First-principles data

1. trigonal Hf3MoW2C3N3 (space group P31m): PBEsol formation energy -0.74 eV per atom